| Compound | Space group | Method | Result |
|---|---|---|---|
| Pb$_{2}$TiRuO$_{6}$ | #87 | DFT-PBE | ΔE$_{f}$ -1.61 eV atom⁻¹ |
| LuNiC$_{2}$ | #38 | DFT-PBEsol | DOS within ~0.2 eV of E$_{F}$ 0.275 states/eV per atom; Fermi velocity averaged over the Fermi surface 3.904 10⁵ m/s |